Formula; Theory; Ta-F distance to the leaving ligand in the reactant [Å]; Total Wiberg-Mayer bond order to the leaving ligand; Relaxed force constant of the bond that breaks [N/m]; Bader charge on the leaving ligand in the reactant [e]; Electronic dissociation energy to unrelaxed fragments [kJ/mol]
gas-phase reaction Ta(NtBu)F3 → Ta(NtBu)F2 + F; PBE0-D3(BJ); 1.873; 0.78; 446; -0.69; 643
the gas-phase reaction Ta(CF3)F4 → Ta(CF3)F3 + F; PBE0-D3(BJ); 1.862; 0.83; 469; -0.66; 632